We ran GGA-PBE on HfTb₂B₆ (space group P6/mmm, No. 191) and found that its B0 is 188 GPa.